First-principles data

When TiGe2 on InGaAs2(110) is calculated with r²SCAN, the interfacial energy per unit area (γ_int) is 0.838 J/m2.
When BiTaO4(010) (Pnna) with a Co2Si(001) (Pnma) overlayer is calculated with r2SCAN+rVV10, the shortest interatomic distance across the interface is 1.70 Å and the interfacial dipole energy is 1.37 eV.
We ran r2SCAN+rVV10 on Sr3BiN(110) (Pm-3m) with an Ag(110) (Fm-3m) overlayer (remark: this method failed a lab check: work of separation) and found that its work of separation per unit area is 1.30 J/m2.
We ran r2SCAN+rVV10 on Fm-3m Ar(100) on P212121 BaGeO3(001) and found that its work of separation per unit area is 0.137 J/m2, its shortest interatomic distance across the interface is 3.54 Å and its interfacial dipole energy is -0.117 eV.
We ran r2SCAN+rVV10 on Zn2SnO4(001) (Imma) [spinel (100)] with a SrS(100) (Fm-3m) overlayer and found that its work of separation per unit area is 1.27 J/m2, its shortest interatomic distance across the interface is 2.26 Å and its interfacial dipole energy is -0.202 eV.
When the (210) surface of NbW9 in P-1 is calculated with r²SCAN, the surface energy per unit area is 3.45 J/m2.
When a PdSe2/MoSSe van der Waals heterostructure is calculated with HSE06 with r2SCAN's spin-orbit shift, the calculated bandgap of MoSSe is 1.94 eV and the calculated bandgap of PdSe2 is 2.25 eV.
We ran r2SCAN+rVV10 with HSE06 band edges on P6322 Ni3N(10-11) on P63mc InN(10-10) (remark: this method failed a lab check: a barrier's change between two metals on one substrate) and found that its Schottky barrier height for electrons is -0.509 eV and its Schottky barrier height for holes is 1.19 eV.
When Fm-3m NaBr(100) on Fm-3m PbS(100) is calculated with r2SCAN+rVV10, the work of separation per unit area is 0.499 J/m2, the shortest interatomic distance across the interface is 2.95 Å and the interfacial dipole energy is -0.220 eV.
When a NbSe2 contact to 1L-Bi2Te3 is calculated with r2SCAN+rVV10, the unrelaxed W_sep is 0.279 J/m2, the height of the monolayer above the substrate surface is 3.38 Å, the WF of the contact is 5.80 eV and the VL shift on addition of the two-dimensional layer is -0.415 eV.
We ran r2SCAN+rVV10 with HSE06 band edges on a SiO2(100) (P41212)/Al2TiO5(010) (Cmcm) stack and found that its ΔEv (SiO2 relative to Al2TiO5) is -0.938 eV and its ΔEc (SiO2 relative to Al2TiO5) is 1.90 eV.
We ran r2SCAN+rVV10 with HSE06 band edges on Cr(100) (Im-3m) deposited on SrS(100) (Fm-3m) (remark: this method failed a lab check: a barrier's change between two metals on one substrate) and found that its Schottky barrier height for electrons is 0.531 eV and its Schottky barrier height for holes is 2.89 eV.
We ran r2SCAN+rVV10 with HSE06 band edges on Ti(0001) (P63/mmc) deposited on B6P(0001) (R-3m) (remark: this method failed a lab check: a barrier's change between two metals on one substrate) and found that its Schottky barrier height for electrons is 1.02 eV and its Schottky barrier height for holes is 2.18 eV.
We ran r²SCAN on Ca2Bi2O7 in P3121 and found that its calculated density is 6.54 g/cc, its ΔE vs. competing phases is -24 meV/atom and its cohesive energy is 4.47 eV atom⁻¹.
We ran r2SCAN+rVV10 on Ta(110) (Im-3m) with a Pt(110) (Fm-3m) overlayer, coincidence cell 4 and found that its work of separation per unit area is 5.77 J/m2, its shortest interatomic distance across the interface is 2.56 Å and its contact potential Vc is 0.471 eV.
When Zr5Ge3(10-10) (P63/mcm) deposited on LiBr(100) (Fm-3m) is calculated with r2SCAN+rVV10 with HSE06 band edges (remark: this method failed a lab check: a barrier's change between two metals on one substrate), the Schottky barrier height for electrons is 1.42 eV and the Schottky barrier height for holes is 4.71 eV.
When AuSn(10-11) (P63/mmc) deposited on BeO(10-10) (P63mc) is calculated with r2SCAN+rVV10 with HSE06 band edges (remark: this method failed a lab check: a barrier's change between two metals on one substrate), the Schottky barrier height for electrons is 5.28 eV and the Schottky barrier height for holes is 4.31 eV.
We ran r2SCAN+rVV10 on LaAlO3(10-14) (R-3c) with a BP(110) (F-43m) overlayer and found that its work of separation per unit area is 1.84 J/m2, its shortest interatomic distance across the interface is 1.49 Å and its interfacial dipole energy is 1.74 eV.
When LaTe(100) (Fm-3m) with a FeAl6(111) (Cmcm) overlayer is calculated with r2SCAN+rVV10, the work of separation per unit area is 1.37 J/m2, the shortest interatomic distance across the interface is 2.86 Å and the contact potential Vc is 1.60 eV.
When BaHI(001) (P4/nmm) with a Ru(0001) (P63/mmc) overlayer is calculated with r2SCAN+rVV10 (remark: this method failed a lab check: work of separation), the work of separation per unit area is 0.805 J/m2.
When Al(100) (Fm-3m) deposited on BaGeF6(10-10) (R-3m), coincidence cell 4 is calculated with r2SCAN+rVV10 with HSE06 band edges (remark: this method failed a lab check: a barrier's change between two metals on one substrate), the Schottky barrier height for electrons is 1.64 eV and the Schottky barrier height for holes is 6.91 eV.
When the (211) surface of ErOsIr in Imma is calculated with r²SCAN, the surface energy per unit area is 2.29 J/m2.
We ran r2SCAN+rVV10 with HSE06 band edges on a MgBr2(0001) (P-3m1)/AlGaAs2(112) (P-4m2) [zincblende (110)] stack and found that its ΔEv (MgBr2 relative to AlGaAs2) is -2.47 eV and its ΔEc (MgBr2 relative to AlGaAs2) is 1.24 eV.
When KInTe2(211) (I4/mcm) with a KCl(110) (Fm-3m) overlayer, coincidence cell 2 is calculated with r2SCAN+rVV10, the work of separation per unit area is 0.294 J/m2, the shortest interatomic distance across the interface is 2.60 Å and the interfacial dipole energy is -0.382 eV.